First-principles data

At the HSE06 on r2SCAN geometries level, an O atom (bonded to 4 In; 2.88 Å from the defect) at an O vacancy holding one H (charge +1; as H on metal; the missing O was bonded to 3 In and 1 Ga; nearest metals Ga at 1.8 Å, In at 2.3 Å, In at 2.4 Å, Ga at 3.2 Å and In at 3.3 Å) in amorphous In-Ga oxide (In:Ga = 1:1) (remark: such values missed their lab check; a learned potential made the glass) shows a ¹⁷O quadrupole coupling constant (C_Q) of 2.97 MHz. At the HISS level, F_O in amorphous In-Ga-Zn-O (In:Ga:Zn = 2:1:3) (in place of an O atom that was bonded to four In atoms at 2.15, 2.18, 2.22 and 2.28 Å) (remark: a learned potential made the glass; not checked against measurements; one site in one model; includes a lasting rearrangement of the glass) shows a (1+/1-) level's depth below the conduction band minimum of -1.01 eV. At the one-shot HSE06 on r2SCAN+rVV10 orbitals and geometries level, a free-standing (001) slab of tetragonal (P42/nmc) HfO2 with 3 cation layers (indices in the a, b, c = 3.6, 3.6, 5.2 Å setting, adsorbate-free, no symmetry breaking allowed) (remark: not checked against measurements; keeps its phase only while its symmetry is held) shows a surface energy σ (mean of both faces) of 1.3 J/m² and an energy with respect to the bulk monoclinic (P21/c) phase of 838.5 meV per cation. According to DFT-r2SCAN, Ti2Cu (space group I4/mmm, #139) (structure optimized with r2SCAN) has a ρ₀λ product along a (constant mean free path approximation) of 15.2 ×10⁻¹⁶ Ω m², a (ρ₀λ)_c, constant mean free path of 22.2 ×10⁻¹⁶ Ω m² and a product of bulk resistivity and electron mean free path ρ_0λ (constant λ, conductivity averaged over directions) of 16.9 ×10⁻¹⁶ Ω m². At the transition-state theory on r2SCAN+rVV10 level, the reaction Ge-O + HF → Ge-F + H-O of one molecule with one Ge-O bond in amorphous-phase GeO2 (breaking one 1.76 Å bond, chosen for its low saddle-point energy, between an attacked Ge with 4 O ligands and a leaving O linking 2 Ge at an angle of 110°) (remark: not checked against measurements; a learned potential made the glass; other bonds change too; the attacked bond doesn't fully break; no tunnelling or back reaction) shows a log10 prefactor (s⁻¹, incl. ZPE term, 900 °C) of 13.3. According to detailed balance with unit sticking on optB88-vdW//rev-vdW-DF2, AlH3 adsorbed on Ru(0001) (remark: the same calculation in rev-vdW-DF2 missed its lab check on binding energies) has a desorption rate constant at 200 °C, log10(k/s⁻¹) of -20.5, a desorption rate constant at 300 °C, log10(k/s⁻¹) of -14.2 and a desorption rate constant at 400 °C, log10(k/s⁻¹) of -9.7. According to scalar-relativistic ωB97M-V, a two-atom system of uncharged Mg and Nb in free space (lowest state identified, spin-unrestricted SCF) (remark: unlike r2SCAN's) has an excess of α over β electrons at an interatomic distance of 1.4 Å of 1 and an excess of α over β electrons at an interatomic distance of 1.6 Å of 1. At the HSE06 ΔSCF on r2SCAN geometries level, a Ga atom (with a share of the trapped electrons; neighbours O at 1.90, 1.93 and 1.98 Å; nearest metal Ga at 2.40 Å; 2.52 Å from the defect) at interstitial H (charge -1; as a hydroxyl; nearest metals Zn at 2.5 Å, Ga at 2.5 Å, Ga at 2.6 Å, Ga at 2.8 Å and Ga at 3.2 Å) in amorphous In-Ga-Zn oxide (In:Ga:Zn = 2:3:1) (remark: not checked against measurements; a learned potential made the glass; metals trap two of the electrons, and in HSE06 such forms are almost never as stable as charge +1; without the cell's charged background, about 0.2 eV higher per unit of positive charge) shows a Ga 2p BE shift vs. mean Ga BE of the defect-free film of -0.34 eV.